Computed values

SrPd3O4 [Pm-3n], (111) surface, ending in Pd3O4 over Sr | DFT-r2SCAN | WF: 5.05 eV
LaNiC2 [Amm2], (100) surface, ending in NiC2 over La | DFT-r2SCAN | WF: 5.30 eV
(111) antiperovskite Ni3CdN surface, a half layer of N termination above Ni3Cd | DFT-r2SCAN | WF: 4.93 eV
(0001) TaRu3 surface [P-6m2, no. 187], Ta termination above Ru | DFT-r2SCAN | WF: 5.27 eV